Calculated properties

NH3 adsorbed on Ru(0001) precovered with 1.3 cod per nm² (1.59 nm² cell, cod: 1,5-cyclooctadiene) was studied in r²SCAN+rVV10//rev-vdW-DF2 (remark: the same calculation in rev-vdW-DF2 missed its lab check on clean surfaces; the clean surface's cell may differ in width), where its change in adsorption energy from the clean surface (positive if weaker) equals 0.23 eV. Within optB88-vdW//rev-vdW-DF2, SiH3SiHSiH3 on Si-terminated NbSi2(10-12) with a preadsorbed CH3O density of 7.8 × 10¹⁴ cm⁻² (surface cell area 1.53 nm²) (remark: the same calculation in rev-vdW-DF2 missed its lab check on clean surfaces; the surface itself rearranges; the layer rearranges into a higher form than its reference, and a lower one may exist; an adsorbed state may be short-lived) is found to have a change in adsorption energy from the clean surface (positive if weaker) of 2.14 eV. Within RPBE//rev-vdW-DF2, CCHCHCC on Al/Co-terminated CoAl(110) with 13.2 preadsorbed Al atoms/nm² (surface cell area 0.91 nm²) (remark: the same calculation in rev-vdW-DF2 missed its lab check on clean surfaces; the clean surface was searched harder than the layer) is found to have a change in adsorption energy from the clean surface (positive if weaker) of 0.83 eV. HCOOH* on Ir(111) at an EtCp precoverage of 1.9 nm⁻² (surface cell area 1.61 nm²) was studied in rev-vdW-DF2 (remark: this method missed its lab check on clean surfaces; the clean surface's cell may differ in width; it binds differently on the clean surface), where its change in adsorption energy from the clean surface (positive if weaker) equals 0.13 eV. Within RPBE//rev-vdW-DF2, MoO2Cl2 on Si-terminated Mo3Si(110) with a preadsorbed N(CH3)2 density of 3.7 × 10¹⁴ cm⁻² (surface cell area 1.35 nm²) (remark: the same calculation in rev-vdW-DF2 missed its lab check on clean surfaces; the layer rearranges into a higher form than its reference, and a lower one may exist; it may split as it lands; the search may have missed a lower arrangement of the layer) is found to have a change in adsorption energy from the clean surface (positive if weaker) of 1.50 eV. Within optB88-vdW//rev-vdW-DF2, Mo(N(CH3)2)4 adsorbed on Mo(110) precovered with 14.3 Al per nm² (1.75 nm² cell) (remark: the same calculation in rev-vdW-DF2 missed its lab check on clean surfaces; an adsorbed state may be short-lived; it binds differently on the clean surface) is found to have a change in adsorption energy from the clean surface (positive if weaker) of 2.84 eV. Within RPBE//rev-vdW-DF2, SiH3CH3 adsorbed on Si-terminated tetragonal WSi2(112) precovered with 12.9 O per nm² (1.24 nm² cell) (remark: the same calculation in rev-vdW-DF2 missed its lab check on clean surfaces; the surface itself rearranges; may include a further rebuilding of the surface; it binds differently on the clean surface) is found to have a change in adsorption energy from the clean surface (positive if weaker) of -0.11 eV. Within optB88-vdW//rev-vdW-DF2, SiH2Cl2 adsorbed on Ru/Si-terminated CsCl-type RuSi(110) precovered with 3.1 PF3 per nm² (surface cell area 0.97 nm²) (remark: the same calculation in rev-vdW-DF2 missed its lab check on clean surfaces; it may split as it lands; an adsorbed state may be short-lived) is found to have a change in adsorption energy from the clean surface (positive if weaker) of 0.38 eV.